Computed values

Pt(CH2CHCH2)2 + H2O → PtH(CH2CHCH2)2(OH) (gas phase, oxidative addition) | r²SCAN-D4//ωB97X-D3(BJ) (remark: the same calculation in ωB97M-V missed its lab check on transition metals' reaction enthalpies; the path may end in a higher isomer of the product) | ΔrH(298 K): 96.2 kJ/mol
gas-phase formation of WH3Cl3 and BH2Cl from WH2Cl4 and BH3 via ligand exchange | PBE0-D3(BJ)//ωB97X-D3(BJ) (remark: not checked against measurements) | ΔrH(298 K): -62.3 kJ/mol